Sr2TeO5 in Cmcm was studied in HSE, where its calculated band gap equals 3.95 eV. Within r²SCAN, ScPd5 in Cmmm is found to have a states at the Fermi level of 0.65 per eV per atom.